Computed values

MACE-MPA-0 (machine-learned potential) run on TaW4MoN6 in No. 156, neutral vacant tungsten site (site 4 of 4), 48-atom cell, μ_i = μ_i(pure element) finished: formation enthalpy = 0.5 eV
r²SCAN+D4 run on cubic perovskite potassium copper fluoride, neutral hydrogen at an interstitial site, 40-atom cell, μ_i = μ_i(pure element) finished: formation enthalpy = 2.7 eV
optB88-vdW run on NbPd5Al in P4/mmm, neutral Al interstitial, 28-atom cell, from the pure elements (remark: doubtful: it includes the strain energy of another functional's geometry) finished: formation enthalpy = 0.1 eV
hybrid DFT (HSE06) run on Nb2Mo3 in R-3m, neutral Mo vacancy (next to 4 Mo and 4 Nb), 35-atom cell, Nb-rich (remark: doubtful: it includes the strain energy of another functional's geometry) finished: formation enthalpy = 4.2 eV
SevenNet-0 (machine-learned potential) run on HfSiC2 in No. 26, neutral vacant silicon site, 32-atom cell, μ_i = μ_i(pure element) (remark: doubtful: it relaxed to a cell whose proportions differ from the given one's by over 8%) finished: formation enthalpy = 4.5 eV
DFT (r2SCAN) run on SnSiGe2 in No. 115, neutral vacant tin site, 32-atom cell, μ_i = μ_i(pure element) (remark: doubtful) finished: formation enthalpy = 2.4 eV
DFT (LDA) run on PtPdSi in No. 62, neutral palladium on the platinum site, 24-atom cell, μ_i = μ_i(pure element) (remark: doubtful: it includes the strain energy of another functional's geometry) finished: formation enthalpy = 0.1 eV
hybrid DFT (HSE06) run on Zn7S5SeTe in No. 160, neutral vacant zinc site (site 1 of 7), 42-atom cell, μ_i = μ_i(pure element) (remark: doubtful: it includes the strain energy of another functional's geometry) finished: formation enthalpy = 4.2 eV
r²SCAN+SOC run on Pd2AuZn3 in No. 123, neutral gold on the palladium site, 24-atom cell, μ_i = μ_i(pure element) (remark: doubtful: it includes the strain energy of another functional's geometry) finished: formation enthalpy = 0.7 eV
PET-OMat-S (machine-learned potential) run on YNiBi in No. 119, neutral yttrium on the bismuth site, (001) biaxial strain ε = +2%, 24-atom cell, relative to the pure elements finished: formation enthalpy = 2.4 eV
DFT (r2SCAN) run on YSc2Zn in No. 123, neutral vacant zinc site, 32-atom cell, μ_i = μ_i(pure element) finished: formation enthalpy = 1.8 eV
PET-OMat-S (machine-learned potential) run on barium gallate in No. 40, neutral vacant barium site, 42-atom cell, μ_i = μ_i(pure element) finished: formation enthalpy = 8.7 eV
MACE-MPA-0 (machine-learned potential) run on Zn4S3Te in No. 115, neutral zinc on the tellurium site, 32-atom cell, μ_i = μ_i(pure element) finished: formation enthalpy = 2.2 eV
hybrid DFT (HSE06) run on AuAsTe4 in No. 12, neutral interstitial gold, 36-atom cell, μ_i = μ_i(pure element) (remark: doubtful: it includes the strain energy of another functional's geometry) finished: formation enthalpy = 0.9 eV
DFT (LDA) run on K4CdBi2 in R-3m, neutral Cd vacancy, 28-atom cell, from the pure elements (remark: doubtful: it includes the strain energy of another functional's geometry) finished: formation enthalpy = 1.1 eV
DFT (r2SCAN) run on TiRu4Al3 in No. 139, neutral vacant aluminum site (site 2 of 2), 32-atom cell, μ_i = μ_i(pure element) finished: formation enthalpy = 4.6 eV
SevenNet-l3i5 (machine-learned potential) run on MgZnGa4O8 in No. 12, neutral magnesium on the gallium site (4-fold site), 28-atom cell, μ_i = μ_i(pure element) finished: formation enthalpy = 0.1 eV
hybrid DFT (HSE06) run on Sc3In3Ga2N8 in Cm, neutral In-on-Ga antisite (5-fold site), 48-atom cell, from the pure elements (remark: doubtful: it includes the strain energy of another functional's geometry) finished: formation enthalpy = 0.5 eV
SevenNet-l3i5 (machine-learned potential) run on Hf6FeSe2 in No. 157, neutral vacant selenium site, 27-atom cell, μ_i = μ_i(pure element) finished: formation enthalpy = 3.0 eV
r²SCAN+rVV10 run on YRuZn2 in No. 139, neutral vacant ruthenium site, 32-atom cell, μ_i = μ_i(pure element) finished: formation enthalpy = 1.2 eV
DFT (LDA) run on In2TeSe in P3m1, neutral Se vacancy (site 1 of 2), 32-atom cell, from the pure elements (remark: doubtful: it includes the strain energy of another functional's geometry) finished: formation enthalpy = 2.8 eV
hybrid DFT (HSE06) run on TiNi4Au in No. 216, neutral vacant titanium site, 24-atom cell, μ_i = μ_i(pure element) (remark: doubtful: it includes the strain energy of another functional's geometry) finished: formation enthalpy = 4.6 eV
DFT (PBEsol) run on Ti6CuAl in P-6m2, neutral Ti vacancy (site 2 of 2), 24-atom cell, from the pure elements finished: formation enthalpy = 1.9 eV
hybrid DFT (HSE06) run on HPbOI in C2/m, neutral F interstitial, 32-atom cell, from the pure elements (remark: doubtful: it includes the strain energy of another functional's geometry) finished: formation enthalpy = -0.8 eV
MACE-MPA-0 (machine-learned potential) run on YPd3Se4 in Pm-3n, neutral Pd-on-Se antisite, 32-atom cell, from the pure elements finished: formation enthalpy = 2.0 eV
DFT (r2SCAN) run on Rb2Pt3S4 in No. 69, neutral hydrogen at an interstitial site, 36-atom cell, μ_i = μ_i(pure element) finished: formation enthalpy = 1.6 eV
r²SCAN+SOC run on MgSc6HfN8 in No. 12, neutral vacant nitrogen site (next to 1 Mg and 5 Sc), 48-atom cell, μ_i = μ_i(pure element) (remark: doubtful: it includes the strain energy of another functional's geometry) finished: formation enthalpy = 3.8 eV
DFT (LDA) run on Ag2In2GeO6 in No. 12, neutral vacant indium site, 33-atom cell, μ_i = μ_i(pure element) (remark: doubtful: it includes the strain energy of another functional's geometry) finished: formation enthalpy = 6.6 eV
r²SCAN+D3(BJ) run on MgZnO2 in No. 186, neutral vacant zinc site, 32-atom cell, μ_i = μ_i(pure element) finished: formation enthalpy = 6.4 eV
hybrid DFT (HSE06) run on Ba2Au3InGa4 in P-4m2, neutral Ba vacancy, 30-atom cell, from the pure elements (remark: doubtful: it includes the strain energy of another functional's geometry) finished: formation enthalpy = 3.4 eV
r²SCAN+D4 run on In2PSb in No. 46, neutral vacant antimony site (site 2 of 2), 32-atom cell, μ_i = μ_i(pure element) (remark: doubtful: it includes the strain energy of another functional's geometry) finished: formation enthalpy = 2.1 eV
DFT (PBEsol) run on Zn6SSe2Te3 in No. 156, neutral interstitial zinc, 36-atom cell, μ_i = μ_i(pure element) finished: formation enthalpy = 1.8 eV